wolframite-type scandium tantalate by r²SCANh => energy of formation -3.51 eV per atom
trigonal AlZnSbI in P-3m1, #164 by r²SCAN+D4 => volume 31.6 Å³ per atom
hexagonal GaGdGe in P-6m2, #187 by r²SCAN => energy of formation -0.69 eV per atom
Pt/Pd(111) at −1% strain by PBE => d-band centre -2.23 eV, lowest exchange energy with the second layer 0.04 eV, height of OH above the scaling line 0.34 eV, overpotential of oxygen reduction 0.616 V
34 nm of Si with 4×10²⁰ cm⁻³ P on 5×10¹⁸ cm⁻³ B, after 0.001 s at 1150 °C with 2.3 times the interstitials by r²SCAN solubility by mass action in a pair-diffusion simulation => active dopant at the surface 24.4 10¹⁹ cm⁻³
tetragonal Cd<sub>3</sub>Lu<sub>2</sub>Gd in P4/mmm, #123 by two-component LDA => positron lifetime in the perfect crystal 180 ps
KTl3UO5 in P21/m by r²SCAN => energy of formation -1.98 eV per atom
trigonal magnesium thiogallate in P-3m1, #164 by HSE06+D3 => computed least direct gap 2.42 eV, density 3.46 g/cm³, energy above competing phases 6 meV/atom
BaOs2AsP in P4/mmm by r²SCAN => net moment 0.00 μB per atom
trigonal InScRb<sub>2</sub>O<sub>4</sub> in P-3m1, #164 by r²SCAN => density 5.44 g/cm³, energy above competing phases 4 meV/atom, cohesive energy 4.74 eV/atom
(001)-oriented β-zirconium monosilicide surface in Cmcm, #63 by r²SCAN+rVV10 => work function 3.62 eV
B2 ScIr in Pm-3m, (111) surface by GGA-PBE => work function 3.80 eV